r²SCAN run on MgTe (magnesium telluride) in F-43m finished: mean high-frequency relative permittivity = 4.959, orientationally averaged refractive index in the long-wavelength limit = 2.227, birefringence (n_e − n_o) = 0.000
HSE06 run on Cu2CdSiS2Se2 in C2 finished: average distance d_avg from Se to the 4 nearest atoms = 2.466 angstrom